β-Si3N4(0001) with 6.0 NH2 and 6.0 NH per nm², N atom (in C6H23HfN6Ti; bonded to 2 H and Hf; accepting an H bond from N) of the adsorbed product of the step Hf-N-H* + Ti(NMe2)4 → Hf-N-Ti(NMe2)3* + HNMe2 (earlier: HfCl4 binds at N-H and loses Cl as HCl, then NH3 replaces the grafted group's Cl with NH2, releasing HCl (three times)), coverage 0.67 per nm² by r2SCAN on r2SCAN+rVV10 geometries (remark: the product may have lower forms) => Bader charge of N (ground state) -1.37 e, Bader charge of N (with the core hole, counting its charge) -1.25 e, adsorbate's gain of Bader electrons with the core hole (which overstates the charge transfer) 0.19